Compound, System, Method, Remark, Result
amorphous In-Zn oxide (In:Zn = 2:1), "O atom (bonded to 2 In and 1 Zn; 3.52 Å from the defect) at an O vacancy (charge +2; the missing O was bonded to 4 In; nearest metals In at 2.0 Å, In at 2.1 Å, In at 2.3 Å, In at 2.6 Å and In at 3.4 Å)", r2SCAN, "not checked against measurements; a learned potential made the glass; without the cell's charged background, about 0.2 eV higher per unit of positive charge; with the core hole its sign may differ", O 1s XPS binding energy shift (initial-state approximation) referenced to the mean of all O sites in the defect-free film -0.53 eV; initial-state O 1s core-level binding energy shift relative to the same atom in the defect-free structure 0.18 eV
low-density non-crystalline InGaZnO4 (mass density 4.75 g/cm³), "O atom (bonded to 1 Ga and 2 Zn; to 1 In, 1 Ga and 1 Zn without the defect; 3.16 Å from the defect) at an O vacancy holding one H (charge -1; as H on metal; the missing O was bonded to 2 In and 1 Ga; nearest metals Ga at 1.9 Å, In at 2.0 Å, In at 3.1 Å, Zn at 3.1 Å and In at 3.8 Å)", r2SCAN, "not checked against measurements; a learned potential made the glass; it may ionize in a larger cell; metals trap two of the electrons, and in HSE06 such forms are almost never as stable as charge +1; without the cell's charged background, about 0.2 eV higher per unit of positive charge; with the core hole its sign may differ", O 1s XPS binding energy shift (initial-state approximation) referenced to the mean of all O sites in the defect-free film -0.52 eV; initial-state O 1s core-level binding energy shift relative to the same atom in the defect-free structure 0.10 eV
"amorphous mixed oxide of indium, gallium and zinc in the atomic proportions 5:1:6", "O atom (bonded to 2 In and 2 Zn; 3.52 Å from the defect) at an O vacancy (charge 0; the missing O was bonded to 1 In and 3 Zn; nearest metals In at 1.5 Å, Zn at 1.5 Å, Zn at 2.4 Å, Zn at 2.9 Å and In at 3.5 Å)", r2SCAN, not checked against measurements; a learned potential made the glass; it may ionize in a larger cell; with the core hole its sign may differ, O 1s XPS binding energy shift (initial-state approximation) referenced to the mean of all O sites in the defect-free film -0.46 eV; initial-state O 1s core-level binding energy shift relative to the same atom in the defect-free structure -0.20 eV
"amorphous mixed oxide of indium, gallium and zinc in the atomic proportions 1:2:1", "O atom (bonded to 1 In, 1 Ga and 1 Zn; 3.36 Å from the defect) at interstitial H (charge -1; as a hydroxyl; nearest metals In at 2.5 Å, In at 2.6 Å, In at 2.6 Å, Ga at 2.9 Å and In at 3.0 Å)", r2SCAN, "not checked against measurements; a learned potential made the glass; it may ionize in a larger cell; metals trap two of the electrons, and in HSE06 such forms are almost never as stable as charge +1; includes a lasting rearrangement of the glass; without the cell's charged background, about 0.2 eV higher per unit of positive charge; with the core hole its sign may differ", O 1s XPS binding energy shift (initial-state approximation) referenced to the mean of all O sites in the defect-free film -0.24 eV; initial-state O 1s core-level binding energy shift relative to the same atom in the defect-free structure -0.09 eV
a-In-Ga-O (cation ratio In:Ga = 3:1), "O atom (bonded to 3 In and 1 Ga; 3.53 Å from the defect) at an O vacancy (charge 0; the missing O was bonded to 3 In and 1 Ga; nearest metals Ga at 1.6 Å, In at 1.9 Å, In at 2.4 Å, In at 2.5 Å and In at 3.7 Å)", r2SCAN, not checked against measurements; a learned potential made the glass; with the core hole its sign may differ, O 1s XPS binding energy shift (initial-state approximation) referenced to the mean of all O sites in the defect-free film 0.72 eV; initial-state O 1s core-level binding energy shift relative to the same atom in the defect-free structure 0.08 eV
In2O3 in the amorphous phase, "O atom (bonded to 4 In; 2.92 Å from the defect) at an O vacancy holding one H (charge +1; as H on metal; the missing O was bonded to 3 In; nearest metals In at 2.1 Å, In at 2.3 Å, In at 3.1 Å, In at 3.7 Å and In at 3.9 Å)", r2SCAN, "not checked against measurements; a learned potential made the glass; includes a lasting rearrangement of the glass; without the cell's charged background, about 0.2 eV higher per unit of positive charge; with the core hole its sign may differ", O 1s XPS binding energy shift (initial-state approximation) referenced to the mean of all O sites in the defect-free film 0.49 eV; initial-state O 1s core-level binding energy shift relative to the same atom in the defect-free structure -0.08 eV
"amorphous mixed oxide of indium, gallium and zinc in the atomic proportions 2:1:1", "O atom (bonded to 2 In and 1 Ga; 3.12 Å from the defect) at interstitial H (charge -1; as a hydroxyl; nearest metals Zn at 2.5 Å, Ga at 2.8 Å, In at 2.8 Å, In at 3.0 Å and In at 3.0 Å)", r2SCAN, "not checked against measurements; a learned potential made the glass; it may ionize in a larger cell; metals trap two of the electrons, and in HSE06 such forms are almost never as stable as charge +1; without the cell's charged background, about 0.2 eV higher per unit of positive charge; with the core hole its sign may differ", O 1s XPS binding energy shift (initial-state approximation) referenced to the mean of all O sites in the defect-free film -0.05 eV; initial-state O 1s core-level binding energy shift relative to the same atom in the defect-free structure -0.01 eV
"amorphous mixed oxide of indium, gallium and zinc in the atomic proportions 2:1:2", O vacancy (charge +2), r2SCAN, "not checked against measurements; a learned potential made the glass; without the cell's charged background, about 0.2 eV higher per unit of positive charge; with the core hole its sign may differ; some sites include a lasting rearrangement of the glass", "ΔBE(O 1s) (initial state, with defect minus without for the same atoms, mean over O at r ≤ 4 Å from the defect, 16-site average) 0.14 eV; initial-state O 1s binding energy shift (averaged over O atoms within 4 Å of the defect, relative to the same atoms in the defect-free structure, minimum of 16 sites) -0.28 eV; maximum over 16 defect sites of the mean initial-state O 1s core-level binding-energy shift of O atoms within 4 Å of the defect, relative to the same atoms without the defect 0.35 eV"
amorphous In-Ga oxide (In:Ga = 1:1), "O atom (neighbours Ga at 1.88 Å (which has 4 O), Ga at 1.89 Å (4 O), In at 2.08 Å (5 O); 2.37 Å from the defect) at interstitial H (charge -1; as H on metal; nearest metals Ga at 1.7 Å, Ga at 2.2 Å, In at 2.3 Å, In at 2.9 Å and Ga at 3.1 Å)", r2SCAN, "not checked against measurements; a learned potential made the glass; usually not the lowest form at this charge; includes a lasting rearrangement of the glass; without the cell's charged background, about 0.2 eV higher per unit of positive charge; with the core hole its sign may differ", O 1s XPS binding energy shift (initial-state approximation) referenced to the mean of all O sites in the defect-free film -0.29 eV; initial-state O 1s core-level binding energy shift relative to the same atom in the defect-free structure -0.43 eV
amorphous In-Ga-Zn oxide (In:Ga:Zn = 1:4:1), "O atom (neighbours Ga at 1.84 Å (which has 5 O), Zn at 1.99 Å (4 O), In at 2.20 Å (6 O), In at 2.52 Å (6 O); 3.57 Å from the defect) at interstitial H (charge -1; as H on metal; nearest metals Ga at 1.6 Å, Ga at 2.2 Å, Ga at 3.2 Å, Ga at 3.3 Å and In at 3.4 Å)", r2SCAN, "not checked against measurements; a learned potential made the glass; usually not the lowest form at this charge; includes a lasting rearrangement of the glass; without the cell's charged background, about 0.2 eV higher per unit of positive charge; with the core hole its sign may differ", O 1s XPS binding energy shift (initial-state approximation) referenced to the mean of all O sites in the defect-free film -0.34 eV; initial-state O 1s core-level binding energy shift relative to the same atom in the defect-free structure -0.37 eV
amorphous In-Ga-Zn oxide (In:Ga:Zn = 1:3:2), "O atom (bonded to 2 In and 2 Ga; 3.36 Å from the defect) at an O vacancy holding one H (charge -1; as H on metal; the missing O was bonded to 2 In, 1 Ga and 1 Zn; nearest metals In at 2.0 Å, In at 2.2 Å, Ga at 2.2 Å, Zn at 2.3 Å and Ga at 3.5 Å)", r2SCAN, "not checked against measurements; a learned potential made the glass; metals trap two of the electrons, and in HSE06 such forms are almost never as stable as charge +1; without the cell's charged background, about 0.2 eV higher per unit of positive charge; with the core hole its sign may differ", O 1s XPS binding energy shift (initial-state approximation) referenced to the mean of all O sites in the defect-free film 0.46 eV; initial-state O 1s core-level binding energy shift relative to the same atom in the defect-free structure 0.04 eV
"amorphous mixed oxide of indium, gallium and zinc in the atomic proportions 2:2:1", "O atom (of a hydroxyl; neighbours Ga at 1.97 Å (which has 5 O), Ga at 1.99 Å (5 O), Zn at 2.37 Å (5 O); H at 0.990 Å; 0.99 Å from the defect) at interstitial H (charge +1; as a hydroxyl; nearest metals Ga at 2.3 Å, Ga at 2.5 Å, Ga at 2.5 Å, In at 2.6 Å and Zn at 3.0 Å)", r2SCAN, "not checked against measurements; a learned potential made the glass; without the cell's charged background, about 0.2 eV higher per unit of positive charge; with the core hole its sign may differ", O 1s XPS binding energy shift (initial-state approximation) referenced to the mean of all O sites in the defect-free film 0.83 eV; initial-state O 1s core-level binding energy shift relative to the same atom in the defect-free structure 1.53 eV
a-Ga-Zn-O (cation ratio Ga:Zn = 5:1), "O atom (bonded to 3 Ga; 3.80 Å from the defect) at interstitial H (charge -1; as H on metal; nearest metals Ga at 1.5 Å, Ga at 2.0 Å, Ga at 3.2 Å, Zn at 3.3 Å and Ga at 3.6 Å)", r2SCAN, "not checked against measurements; a learned potential made the glass; usually not the lowest form at this charge; includes a lasting rearrangement of the glass; without the cell's charged background, about 0.2 eV higher per unit of positive charge; with the core hole its sign may differ", O 1s XPS binding energy shift (initial-state approximation) referenced to the mean of all O sites in the defect-free film 0.13 eV; initial-state O 1s core-level binding energy shift relative to the same atom in the defect-free structure 0.11 eV
"amorphous mixed oxide of indium, gallium and zinc in the atomic proportions 1:1:4", "O atom (bonded to 1 In and 2 Ga; 3.72 Å from the defect) at interstitial H (charge +1; as a hydroxyl; nearest metals Zn at 2.5 Å, In at 2.6 Å, Ga at 2.7 Å, In at 2.8 Å and Zn at 2.9 Å)", r2SCAN, "not checked against measurements; a learned potential made the glass; without the cell's charged background, about 0.2 eV higher per unit of positive charge; with the core hole its sign may differ", O 1s XPS binding energy shift (initial-state approximation) referenced to the mean of all O sites in the defect-free film 0.19 eV; initial-state O 1s core-level binding energy shift relative to the same atom in the defect-free structure -0.07 eV
amorphous In-Ga-Zn oxide (In:Ga:Zn = 3:1:2), "O atom (bonded to 2 In, 1 Ga and 1 Zn; 3.33 Å from the defect) at interstitial H (charge +1; as a hydroxyl; nearest metals In at 2.5 Å, Zn at 2.5 Å, Zn at 2.5 Å, Ga at 2.7 Å and Ga at 3.0 Å)", r2SCAN, "not checked against measurements; a learned potential made the glass; without the cell's charged background, about 0.2 eV higher per unit of positive charge; with the core hole its sign may differ", O 1s XPS binding energy shift (initial-state approximation) referenced to the mean of all O sites in the defect-free film 0.21 eV; initial-state O 1s core-level binding energy shift relative to the same atom in the defect-free structure -0.03 eV
"amorphous mixed oxide of indium, gallium and zinc in the atomic proportions 3:1:1", "O atom (bonded to 4 In; 3.14 Å from the defect) at an O vacancy holding two H (charge +2; as one H on metal and a hydroxyl; the missing O was bonded to 3 In; nearest metals In at 1.8 Å, In at 2.5 Å, In at 2.7 Å, Zn at 3.3 Å and In at 3.5 Å)", r2SCAN, "not checked against measurements; a learned potential made the glass; without the cell's charged background, about 0.2 eV higher per unit of positive charge; with the core hole its sign may differ", O 1s XPS binding energy shift (initial-state approximation) referenced to the mean of all O sites in the defect-free film -0.13 eV; initial-state O 1s core-level binding energy shift relative to the same atom in the defect-free structure -0.14 eV
bilayer of a-Al2O3 on top of a-InGaZn4O7, model's only O atom bonded to two Ga and one In in the amorphous InGaZn4O7 in a stack, PBEsol on HSE06 geometries, atoms' shifts narrowly missed their lab check; one small model of the interface, initial-state O 1s core-level shift relative to the mean line inside amorphous InGaZn4O7 -0.09 eV
"amorphous mixed oxide of indium, gallium and zinc in the atomic proportions 2:1:3", "O atom (bonded to 2 In, 1 Ga and 1 Zn; 3.61 Å from the defect) at interstitial H (charge +1; as a hydroxyl; nearest metals Ga at 2.4 Å, In at 2.6 Å, In at 2.7 Å, In at 2.8 Å and In at 3.1 Å)", r2SCAN, "not checked against measurements; a learned potential made the glass; without the cell's charged background, about 0.2 eV higher per unit of positive charge; with the core hole its sign may differ", O 1s XPS binding energy shift (initial-state approximation) referenced to the mean of all O sites in the defect-free film 0.20 eV; initial-state O 1s core-level binding energy shift relative to the same atom in the defect-free structure 0.23 eV
"amorphous mixed oxide of indium, gallium and zinc in the atomic proportions 4:1:1", "O atom (bonded to 2 In, 1 Ga and 1 Zn; 3.73 Å from the defect) at an O vacancy (charge 0; the missing O was bonded to 4 In; nearest metals In at 1.7 Å, In at 1.9 Å, In at 2.4 Å, In at 2.7 Å and In at 3.5 Å)", r2SCAN, not checked against measurements; a learned potential made the glass; with the core hole its sign may differ, O 1s XPS binding energy shift (initial-state approximation) referenced to the mean of all O sites in the defect-free film 0.20 eV; initial-state O 1s core-level binding energy shift relative to the same atom in the defect-free structure 0.07 eV
amorphous In-Ga-Zn oxide (In:Ga:Zn = 5:1:3), "O atom (of a hydroxyl; neighbours In at 2.20 Å (which has 6 O), In at 2.29 Å (5 O); H at 0.982 Å; 0.98 Å from the defect) at interstitial H (charge -1; as a hydroxyl; nearest metals In at 2.5 Å, In at 2.6 Å, In at 2.6 Å, In at 2.7 Å and Zn at 3.4 Å)", r2SCAN, "not checked against measurements; a learned potential made the glass; it may ionize in a larger cell; metals trap two of the electrons, and in HSE06 such forms are almost never as stable as charge +1; includes a lasting rearrangement of the glass; without the cell's charged background, about 0.2 eV higher per unit of positive charge; with the core hole its sign may differ", O 1s XPS binding energy shift (initial-state approximation) referenced to the mean of all O sites in the defect-free film 0.44 eV; initial-state O 1s core-level binding energy shift relative to the same atom in the defect-free structure 1.17 eV
a-Ga-Zn-O (cation ratio Ga:Zn = 1:1), "O atom (bonded to 1 Ga and 2 Zn; 3.68 Å from the defect) at an O vacancy holding two H (charge 0; as two H on metals; the missing O was bonded to 2 Ga and 1 Zn; nearest metals Ga at 1.8 Å, Zn at 1.9 Å, Ga at 2.2 Å, Zn at 3.2 Å and Ga at 3.2 Å)", r2SCAN, not checked against measurements; a learned potential made the glass; with the core hole its sign may differ, O 1s XPS binding energy shift (initial-state approximation) referenced to the mean of all O sites in the defect-free film -0.28 eV; initial-state O 1s core-level binding energy shift relative to the same atom in the defect-free structure -0.01 eV
a-In-Zn-O (cation ratio In:Zn = 1:3), "O atom (bonded to 4 Zn; 3.92 Å from the defect) at interstitial H (charge +1; as a hydroxyl; nearest metals Zn at 2.3 Å, Zn at 2.3 Å, Zn at 2.5 Å, Zn at 2.5 Å and In at 2.6 Å)", r2SCAN, "not checked against measurements; a learned potential made the glass; without the cell's charged background, about 0.2 eV higher per unit of positive charge; with the core hole its sign may differ", O 1s XPS binding energy shift (initial-state approximation) referenced to the mean of all O sites in the defect-free film 0.10 eV; initial-state O 1s core-level binding energy shift relative to the same atom in the defect-free structure 0.11 eV
a-In-Zn-O (cation ratio In:Zn = 1:1), "O atom (neighbours In at 2.09 Å (which has 5 O), In at 2.19 Å (6 O), In at 2.28 Å (6 O), In at 2.34 Å (5 O); 2.37 Å from the defect) at an O vacancy (charge +2; the missing O was bonded to 3 In and 1 Zn; nearest metals Zn at 2.1 Å, In at 2.2 Å, In at 2.5 Å, In at 2.7 Å and Zn at 3.4 Å)", r2SCAN, "not checked against measurements; a learned potential made the glass; without the cell's charged background, about 0.2 eV higher per unit of positive charge; with the core hole its sign may differ", O 1s XPS binding energy shift (initial-state approximation) referenced to the mean of all O sites in the defect-free film 0.26 eV; initial-state O 1s core-level binding energy shift relative to the same atom in the defect-free structure 0.70 eV
"amorphous mixed oxide of indium, gallium and zinc in the atomic proportions 4:2:3", "O atom (bonded to 2 In and 2 Zn; to 3 In and 1 Zn without the defect; 2.19 Å from the defect) at an O vacancy (charge +2; the missing O was bonded to 1 In, 1 Ga and 1 Zn; nearest metals Zn at 2.2 Å, In at 2.2 Å, Ga at 2.3 Å, Zn at 3.3 Å and In at 3.4 Å)", r2SCAN, "not checked against measurements; a learned potential made the glass; without the cell's charged background, about 0.2 eV higher per unit of positive charge; with the core hole its sign may differ", O 1s XPS binding energy shift (initial-state approximation) referenced to the mean of all O sites in the defect-free film 0.61 eV; initial-state O 1s core-level binding energy shift relative to the same atom in the defect-free structure 0.27 eV
amorphous In-Ga oxide (In:Ga = 1:2), "O atom (bonded to 2 In and 2 Ga; 3.66 Å from the defect) at an O vacancy (charge +2; the missing O was bonded to 1 In and 2 Ga; nearest metals Ga at 2.1 Å, In at 2.1 Å, Ga at 2.2 Å, Ga at 2.6 Å and Ga at 3.4 Å)", r2SCAN, "not checked against measurements; a learned potential made the glass; includes a lasting rearrangement of the glass; without the cell's charged background, about 0.2 eV higher per unit of positive charge; with the core hole its sign may differ", O 1s XPS binding energy shift (initial-state approximation) referenced to the mean of all O sites in the defect-free film 0.19 eV; initial-state O 1s core-level binding energy shift relative to the same atom in the defect-free structure 0.06 eV
a-In-Zn-O (cation ratio In:Zn = 1:5), "O atom (of a hydroxyl; neighbours Zn at 2.00 Å (which has 3 O), Zn at 2.01 Å (4 O), Zn at 2.02 Å (4 O); H at 1.021 Å; 1.02 Å from the defect) at interstitial H (charge -1; as a hydroxyl; nearest metals Zn at 2.4 Å, Zn at 2.5 Å, Zn at 2.5 Å, Zn at 2.6 Å and Zn at 2.7 Å)", r2SCAN, "not checked against measurements; a learned potential made the glass; metals trap two of the electrons, and in HSE06 such forms are almost never as stable as charge +1; includes a lasting rearrangement of the glass; without the cell's charged background, about 0.2 eV higher per unit of positive charge; with the core hole its sign may differ", O 1s XPS binding energy shift (initial-state approximation) referenced to the mean of all O sites in the defect-free film 0.39 eV; initial-state O 1s core-level binding energy shift relative to the same atom in the defect-free structure 0.04 eV
"amorphous mixed oxide of indium, gallium and zinc in the atomic proportions 2:3:1", "O atom (bonded to 1 In and 2 Ga; 3.67 Å from the defect) at interstitial H (charge -1; as a hydroxyl; nearest metals Ga at 2.3 Å, Ga at 2.4 Å, Ga at 2.5 Å, In at 2.5 Å and In at 2.8 Å)", r2SCAN, "not checked against measurements; a learned potential made the glass; it may ionize in a larger cell; metals trap two of the electrons, and in HSE06 such forms are almost never as stable as charge +1; without the cell's charged background, about 0.2 eV higher per unit of positive charge; with the core hole its sign may differ", O 1s XPS binding energy shift (initial-state approximation) referenced to the mean of all O sites in the defect-free film -0.21 eV; initial-state O 1s core-level binding energy shift relative to the same atom in the defect-free structure 0.46 eV
"amorphous mixed oxide of indium, gallium and zinc in the atomic proportions 1:1:2", "O atom (bonded to 1 In, 1 Ga and 2 Zn; to 1 In, 1 Ga and 1 Zn without the defect; 3.96 Å from the defect) at interstitial H (charge -1; as H on metal; nearest metals Ga at 1.6 Å, Zn at 2.1 Å, Ga at 2.6 Å, Zn at 2.7 Å and Ga at 3.1 Å)", r2SCAN, "not checked against measurements; a learned potential made the glass; usually not the lowest form at this charge; without the cell's charged background, about 0.2 eV higher per unit of positive charge; with the core hole its sign may differ", O 1s XPS binding energy shift (initial-state approximation) referenced to the mean of all O sites in the defect-free film 0.02 eV; initial-state O 1s core-level binding energy shift relative to the same atom in the defect-free structure -0.11 eV
amorphous In-Ga-Zn oxide (In:Ga:Zn = 10:1:1), "O atom (bonded to 3 In and 1 Ga; 3.63 Å from the defect) at interstitial H (charge -1; as a hydroxyl; nearest metals Zn at 2.3 Å, Ga at 2.4 Å, In at 2.6 Å, In at 2.6 Å and In at 2.9 Å)", r2SCAN, "not checked against measurements; a learned potential made the glass; it may ionize in a larger cell; metals trap two of the electrons, and in HSE06 such forms are almost never as stable as charge +1; includes a lasting rearrangement of the glass; without the cell's charged background, about 0.2 eV higher per unit of positive charge; with the core hole its sign may differ", O 1s XPS binding energy shift (initial-state approximation) referenced to the mean of all O sites in the defect-free film 0.18 eV; initial-state O 1s core-level binding energy shift relative to the same atom in the defect-free structure 0.40 eV